Calculated properties

| crystal | space group | case | method | remark | result | experiment |
|---|---|---|---|---|---|---|
| B-Nb2O5 | C2/c | P on Nb's site | r²SCAN with HSE06 band edges | the carriers may be the host's own; a charge may not be stable; the host's gap is unsure; the carriers probably lie mostly on the host's atoms | (+2/+4) level relative to the valence band maximum 1.19 eV; (+2/+4) level's depth below the conduction band minimum 2.88 eV | - |
| germanium-I | - | substitutional Se impurity ($\mathrm{Se_{Ge}}$) | DD-RSH-CAM | an unsure finite-size correction; a charge may not be stable; spin-orbit coupling matters here, and is left out; this method missed its lab check | (+1/+2) level relative to the valence band maximum 0.21 eV; (+1/+2) level's depth below the conduction band minimum 0.51 eV | Ge (Fd-3m): defect level above the valence band 0.22 eV (single crystal, for Se, double donor, singly ionised Se+ level, Fermi level spectroscopy), defect level below the conduction band 0.27 eV (single crystal, for Se, neutral Se level, double donor, Hall effect) |
| ordered Hf$_{0.5}$Zr$_{0.5}$O$_{2}$ | P2$_{1}$ | S at the O position ($\mathrm{S_{O}}$), ordered alloy, Wyckoff position 2a, neighbors: 2 Zr + 1 Hf + 1 O, mean distance 2.21 Å | hybrid DFT (HSE06) | a charge may not be stable; the host's gap may be too narrow | (−2/−1) level relative to the valence band maximum 5.43 eV; (−2/−1) level's depth below the conduction band minimum 0.32 eV | - |
| wurtzite AlN | P63mc | Mn on Al's site | hybrid DFT (HSE06) | less sure for a partly filled d or f shell; the host's gap may be too narrow; this method missed its lab check | (+1/+2) level relative to the valence band maximum 0.72 eV; (+1/+2) level's depth below the conduction band minimum 4.88 eV; (0/+1) level relative to the valence band maximum 1.30 eV; donor ionization energy (0/+1) 4.29 eV; acceptor ionization energy (−1/0) 2.29 eV; (−1/0) level's depth below the conduction band minimum 3.31 eV | AlN (P63mc): defect level above the valence band 2.6 eV (for Mn, deep acceptor, photoionization absorption bands) |
| isolated silicon adatom on an unsupported 2H-WSe$_{2}$ monolayer | - | - | dielectric-dependent range-separated hybrid r²SCAN | a charge is only barely stable; such values missed their lab check | acceptor ionization energy (−1/0) 2.57 eV; (−1/0) level's depth below the conduction band minimum 0.01 eV; charge-state transition energy E(0/-1) on the absolute vacuum scale -3.20 eV | - |
| 4H-SiC | P63mc | F on C's site next to N on C's site, in its lowest form at each charge | hybrid DFT (HSE06) | not checked against measurements | acceptor ionization energy (−1/0) 3.07 eV; d(E$_{T}$ − E$_{V}$)/dp, 0/-1 level 5 meV/GPa; pressure coefficient of E$_{C}$ − ε(0/-1) -2 meV/GPa | - |
| N occupying the oxygen site in a-InGaZnO$_{4}$ | - | O site, original bond lengths 1.82 Å (Ga), 2.01 Å (Zn), 2.11 Å (In) | hybrid DFT (HSE06) | a learned potential made the glass; not checked against measurements, and a related check on crystals missed; one site in one model | (−1/+1) level relative to the valence band maximum 1.39 eV | - |
| tetragonal zirconia | - | As at the O position ($\mathrm{As_{O}}$) | r²SCAN with HSE06 band edges | an unsure finite-size correction; the host's gap may be too narrow; this method missed its lab check | (+5/+7) level relative to the valence band maximum 3.08 eV; (+5/+7) level's depth below the conduction band minimum 2.63 eV; (+1/+5) level relative to the valence band maximum 3.29 eV; (+1/+5) level's depth below the conduction band minimum 2.42 eV | - |
| monoclinic hafnium oxide | P2$_{1}$/c | Sn-vacancy pair ($\mathrm{Sn_{Hf}}$–$\mathrm{Vac_{O}}$), O site, CN = 3 (Hf), d$_{avg}$ = 2.08 Å, M = 0 μB (q = +2), 1 μB (q = +1), metastable at q = +2 | DD-r²SCAN | one charge is never the lowest (negative U) | (+1/+2) level relative to the valence band maximum 3.61 eV; (+1/+2) level's depth below the conduction band minimum 2.97 eV | - |
| vacant S site in free-standing monolayer 1T-SnS$_{2}$ | - | - | r²SCAN+rVV10+SOC | such values missed their lab check | (+1/+2) level relative to the valence band maximum 0.61 eV; (+1/+2) level's depth below the conduction band minimum 1.34 eV; charge-state transition energy E(+2/+1) on the absolute vacuum scale -6.50 eV; (0/+1) level relative to the valence band maximum 1.01 eV; donor ionization energy (0/+1) 0.94 eV; charge-state transition energy E(+1/0) on the absolute vacuum scale -6.10 eV | - |
| α-alumina | R$\bar{3}$c | Cr at the Al position ($\mathrm{Cr_{Al}}$), spin magnetic moments of 4 and 5 μB in charge states -1 and -2, respectively | DD-r²SCAN | - | (−2/−1) level relative to the valence band maximum 8.98 eV; (−2/−1) level's depth below the conduction band minimum 1.17 eV | - |
| Fe substitutional at the Mo site of freestanding single-layer 2H-MoS$_{2}$ | - | - | r²SCAN+rVV10+SOC | such values missed their lab check | (+1/+2) level relative to the valence band maximum -0.56 eV; (+1/+2) level's depth below the conduction band minimum 2.29 eV; charge-state transition energy E(+2/+1) on the absolute vacuum scale -6.68 eV; (0/+1) level relative to the valence band maximum 0.35 eV; donor ionization energy (0/+1) 1.38 eV; charge-state transition energy E(+1/0) on the absolute vacuum scale -5.78 eV | - |
| S site substituted by NH in free-standing 2D 1T-HfS$_{2}$ | - | - | hybrid DFT (HSE06) | the defect holds the carrier little better than the perfect sheet does; such values missed their lab check | (0/+2) level relative to the valence band maximum -0.31 eV; (0/+2) level's depth below the conduction band minimum 2.49 eV; charge-state transition energy E(+2/0) on the absolute vacuum scale -7.37 eV | - |
| tetragonal tin monoxide | - | La at the Sn position ($\mathrm{La_{Sn}}$) | r²SCAN+rVV10 with HSE06 band edges + a hydrogenic model with r²SCAN's band mass | an unsure finite-size correction; less sure for a partly filled d or f shell; this method missed its lab check | (0/+1) level relative to the valence band maximum 0.26 eV; donor ionization energy (0/+1) 0.01 eV | - |
| O_i in a-In-Ga-Zn-O (In:Ga:Zn = 2:1:3) | - | at a site where it rests at charge 0 as a peroxide ion, with O bonded to Zn at 1.95 Å, Zn at 1.97 Å, Zn at 2.43 Å, and O bonded to Zn at 1.95 Å, In at 2.22 Å | HSE06 (relaxed in HSE06) | a learned potential made the glass; not checked against measurements, and a related check on crystals missed; one site in one model | (−2/0) level relative to the valence band maximum 1.54 eV | - |
| beta-Ga2O3 | C2/m | F on O's site next to N on O's site, in its lowest form at each charge | hybrid DFT (HSE06) | its two charges lie on unlike sites or axes; not checked against measurements | (0/+1) level relative to the valence band maximum 1.81 eV; d(E$_{T}$ − E$_{V}$)/dp, +1/0 level 4 meV/GPa; pressure coefficient of E$_{C}$ − ε(+1/0) 42 meV/GPa | - |
| InAl7N8 | Cm | interstitial Co, an ordered alloy | hybrid DFT (HSE06) | a lower state may be missing; less sure for a partly filled d or f shell; a charge may not be stable; the host's gap may be too narrow; this method missed its lab check | acceptor ionization energy (−1/0) 4.50 eV; (−1/0) level's depth below the conduction band minimum 0.05 eV | - |
| OH on Te's site in free-standing monolayer 2H-MoTe2 | - | - | r²SCAN+rVV10+SOC | such values missed their lab check | (−2/−1) level relative to the valence band maximum 1.67 eV; (−2/−1) level's depth below the conduction band minimum -0.64 eV; charge-state transition energy E(-1/-2) on the absolute vacuum scale -3.27 eV | - |
| alpha-quartz silica | - | C in an interstitial position ($\mathrm{C_{i}}$), spin magnetic moments of 0 and 1 μB in charge states 0 and -1, respectively | hybrid DFT (HSE06) | - | acceptor ionization energy (−1/0) 5.67 eV; (−1/0) level's depth below the conduction band minimum 2.15 eV | - |
| Cl on Sb's site in free-standing monolayer antimonene (buckled honeycomb) | - | - | r²SCAN+rVV10 | the carrier is lower when delocalised; the same atoms are lower as another defect; such values missed their lab check | (0/+1) level relative to the valence band maximum -0.51 eV; donor ionization energy (0/+1) 2.01 eV; charge-state transition energy E(+1/0) on the absolute vacuum scale -5.58 eV | - |
| trigonal lithium niobate | - | Ru at the Li position ($\mathrm{Ru_{Li}}$) | r²SCAN with HSE06 band edges | less sure for a partly filled d or f shell; the host's gap is unsure | (+2/+3) level relative to the valence band maximum 2.67 eV; (+2/+3) level's depth below the conduction band minimum 2.36 eV; (+1/+2) level relative to the valence band maximum 2.93 eV; (+1/+2) level's depth below the conduction band minimum 2.10 eV | - |
| Ta3N5 | Cmcm | Cr on Ta's site, on the 8f site with 6 N neighbours at a mean 2.09 Å | hybrid DFT (HSE06) | less sure for a partly filled d or f shell; this method missed its lab check | (0/+1) level relative to the valence band maximum 0.37 eV; donor ionization energy (0/+1) 1.90 eV; acceptor ionization energy (−1/0) 0.69 eV; (−1/0) level's depth below the conduction band minimum 1.58 eV; (−2/−1) level relative to the valence band maximum 1.00 eV; (−2/−1) level's depth below the conduction band minimum 1.27 eV | - |
| zinc-blende GaAs | F-43m | Rh on Ga's site | hybrid DFT (HSE06) | spin-orbit coupling matters here, and is left out; less sure for a partly filled d or f shell; a charge may not be stable | (−2/−1) level relative to the valence band maximum 1.30 eV; (−2/−1) level's depth below the conduction band minimum 0.06 eV | - |
| ordered Ge$_{0.25}$Si$_{0.75}$ | P$\bar{4}$m2 | Au at the Ge position ($\mathrm{Au_{Ge}}$), alloy with ordered site occupancies | hybrid DFT (HSE06) | spin-orbit coupling matters here, and is left out; less sure for a partly filled d or f shell; this method missed its lab check | (0/+1) level relative to the valence band maximum 0.28 eV; donor ionization energy (0/+1) 0.65 eV; acceptor ionization energy (−1/0) 0.55 eV; (−1/0) level's depth below the conduction band minimum 0.38 eV | - |
| vacant Sn site in free-standing monolayer 1T-SnSe$_{2}$ | - | - | hybrid DFT (HSE06) | the carrier is lower when delocalised; such values missed their lab check | (−2/−1) level relative to the valence band maximum 1.84 eV; (−2/−1) level's depth below the conduction band minimum -0.32 eV; charge-state transition energy E(-1/-2) on the absolute vacuum scale -4.73 eV | - |
| sphalerite zinc selenide | - | As at the Se position ($\mathrm{As_{Se}}$) | hybrid DFT (HSE06) | the host's gap may be too narrow; not checked against measurements | acceptor ionization energy (−1/0) 0.61 eV; (−1/0) level's depth below the conduction band minimum 1.82 eV | ZnSe (F-43m): defect level above the valence band 110 meV, or 0.11 eV (for As, acceptor, approximate value), defect level above the valence band 0.7 eV (for As, acceptor, Se site) |
| anatase titanium dioxide | I4$_{1}$/amd | Cr at the Ti position ($\mathrm{Cr_{Ti}}$), lowest formation energy configuration for each q | DFT (r2SCAN) | not checked against measurements | acceptor ionization energy (−1/0) 1.45 eV; d(E$_{T}$ − E$_{V}$)/dp, 0/-1 level 7 meV/GPa; pressure coefficient of E$_{C}$ − ε(0/-1) -11 meV/GPa | - |
| nitrogen substituting for oxygen in amorphous indium zinc oxide with In:Zn = 1:5 | - | mean over 5 sites with 4 Zn around the replaced O | hybrid DFT (HSE06) | a learned potential made the glass; not checked against measurements, and a related check on crystals missed | (−1/+1) level relative to the valence band maximum 1.48 eV | - |
| GeAsSe | Pnna | Cl on Se's site | r²SCAN+rVV10 with HSE06 band edges | a charge may not be stable; this method missed its lab check | (0/+1) level relative to the valence band maximum 1.44 eV; donor ionization energy (0/+1) 0.83 eV; acceptor ionization energy (−1/0) 1.52 eV; (−1/0) level's depth below the conduction band minimum 0.75 eV | - |
| chlorine atom replacing selenium in a free-standing 1T-PtSe$_{2}$ monolayer | - | - | r²SCAN+rVV10+SOC | such values missed their lab check | (0/+1) level relative to the valence band maximum 0.54 eV; donor ionization energy (0/+1) 0.86 eV; charge-state transition energy E(+1/0) on the absolute vacuum scale -5.21 eV; acceptor ionization energy (−1/0) 1.47 eV; (−1/0) level's depth below the conduction band minimum -0.07 eV; charge-state transition energy E(0/-1) on the absolute vacuum scale -4.28 eV | - |
| carbon | Fd$\bar{3}$m | Fe in an interstitial position ($\mathrm{Fe_{i}}$) | r²SCAN with HSE06 band edges | a lower state may be missing; less sure for a partly filled d or f shell; the host's gap may be too narrow | (0/+1) level relative to the valence band maximum 1.70 eV; donor ionization energy (0/+1) 3.60 eV; acceptor ionization energy (−1/0) 3.52 eV; (−1/0) level's depth below the conduction band minimum 1.78 eV; (−2/−1) level relative to the valence band maximum 4.83 eV; (−2/−1) level's depth below the conduction band minimum 0.47 eV | - |
| O_Se in free-standing puckered monolayer GeSe | - | - | hybrid DFT (HSE06) | an unsure charge correction; a charge is only barely stable; such values missed their lab check | (−2/0) level relative to the valence band maximum 1.82 eV; (−2/0) level's depth below the conduction band minimum 0.08 eV; charge-state transition energy E(0/-2) on the absolute vacuum scale -3.29 eV | - |